{"compound": "CsCdScO3", "space_group": "Cmcm, no. 63", "method": "r2SCAN", "Vzz(Cs) [×10²¹ V/m²]": 17.3, "Cs-site field-gradient asymmetry parameter": 0.03, "magnitude of CQ(Cs) [MHz]": 1.43, "maximum cesium nuclear quadrupole resonance (NQR) frequency [MHz]": 0.307, "Vzz(Cd) [×10²¹ V/m²]": 2.47, "Cd-site field-gradient asymmetry parameter": 0.85}
{"compound": "Ra2PuO2(PO4)2", "space_group": "C2/m, no. 12", "method": "r2SCAN+U", "Vzz(Ra) [×10²¹ V/m²]": 14.4, "Ra-site field-gradient asymmetry parameter": 0.23, "Vzz(P) [×10²¹ V/m²]": -2.59, "P-site field-gradient asymmetry parameter": 0.85}
{"compound": "chalcopyrite AgGaS2", "space_group": "I-42d", "method": "r2SCAN", "Vzz(Ag) [×10²¹ V/m²]": 5.43, "Ag-site field-gradient asymmetry parameter": 0.00, "Vzz(Ga) [×10²¹ V/m²]": -0.112, "Ga-site field-gradient asymmetry parameter": 0.00, "magnitude of CQ(Ga) [MHz]": 0.461, "maximum gallium nuclear quadrupole resonance (NQR) frequency [MHz]": 0.231}
{"compound": "TiNi4Zn", "space_group": "F-43m, no. 216", "method": "r2SCAN", "Vzz(Ti) [×10²¹ V/m²]": 0.00, "Vzz(Ni) [×10²¹ V/m²]": -4.23, "Ni-site field-gradient asymmetry parameter": 0.00, "magnitude of CQ(Ni) [MHz]": 16.6, "maximum nickel nuclear quadrupole resonance (NQR) frequency [MHz]": 8.28, "Vzz(Zn) [×10²¹ V/m²]": 0.00}
{"compound": "MgCdO2", "space_group": "I-42d", "method": "r2SCAN", "Vzz(Mg) [×10²¹ V/m²]": -0.32, "Mg-site field-gradient asymmetry parameter": 0.00, "magnitude of CQ(Mg) [MHz]": 1.53, "maximum magnesium nuclear quadrupole resonance (NQR) frequency [MHz]": 0.459, "Vzz(Cd) [×10²¹ V/m²]": 4.20, "Cd-site field-gradient asymmetry parameter": 0.00}
{"compound": "CaMo13P9", "space_group": "P-6m2, no. 187", "method": "r2SCAN", "Vzz(Ca) [×10²¹ V/m²]": 0.40, "Ca-site field-gradient asymmetry parameter": 0.00, "magnitude of CQ(Ca) [MHz]": 0.397, "maximum calcium nuclear quadrupole resonance (NQR) frequency [MHz]": 0.085}
{"compound": "ZrTiFe4", "space_group": "P-3m1", "method": "r2SCAN", "Vzz(Zr) [×10²¹ V/m²]": 0.21, "Zr-site field-gradient asymmetry parameter": 0.00, "magnitude of CQ(Zr) [MHz]": 0.914, "maximum zirconium nuclear quadrupole resonance (NQR) frequency [MHz]": 0.274, "Vzz(Ti) [×10²¹ V/m²]": -0.57, "Ti-site field-gradient asymmetry parameter": 0.00}
{"compound": "ordered Mg0.5Zn0.5Zr", "space_group": "Cm, no. 8", "method": "r2SCAN", "Vzz(Mg) [×10²¹ V/m²]": -1.19, "Mg-site field-gradient asymmetry parameter": 0.11, "magnitude of CQ(Mg) [MHz]": 5.71, "maximum magnesium nuclear quadrupole resonance (NQR) frequency [MHz]": 1.71, "Vzz(Zn) [×10²¹ V/m²]": -4.10, "Zn-site field-gradient asymmetry parameter": 0.14}
{"compound": "V6Mn5Fe", "space_group": "Immm, no. 71", "method": "r2SCAN", "Vzz(Fe) [×10²¹ V/m²]": 0.25, "Fe-site field-gradient asymmetry parameter": 0.28}
{"compound": "Y4AuInO", "space_group": "Cmcm, no. 63", "method": "r2SCAN", "Vzz(In) [×10²¹ V/m²]": 2.12, "In-site field-gradient asymmetry parameter": 0.59, "magnitude of CQ(In) [MHz]": 39.6, "maximum indium nuclear quadrupole resonance (NQR) frequency [MHz]": 6.41, "Vzz(O) [×10²¹ V/m²]": 2.62, "O-site field-gradient asymmetry parameter": 0.08}
{"compound": "L12 triiron aluminide", "method": "r2SCAN", "Vzz(Fe) [×10²¹ V/m²]": -5.13, "Fe-site field-gradient asymmetry parameter": 0.00, "Vzz(Al) [×10²¹ V/m²]": 0.00}
{"compound": "MoPt2", "space_group": "Immm, no. 71", "method": "r2SCAN", "Vzz(Mo) [×10²¹ V/m²]": 2.46, "Mo-site field-gradient asymmetry parameter": 0.08, "magnitude of CQ(Mo) [MHz]": 1.31, "maximum molybdenum nuclear quadrupole resonance (NQR) frequency [MHz]": 0.392}